Simulation summary

| Crystal | Symmetry | Method | Remark | Enthalpy of formation [eV atom⁻¹] |
|---|---|---|---|---|
| tetragonal Sc₂InN₃ | No. 139 | PET-OMAD-S (machine-learned potential) | - | -1.30 |
| BiAl3O6 | R3 | PBEsol | doubtful: it includes the strain energy of another functional's geometry | -2.55 |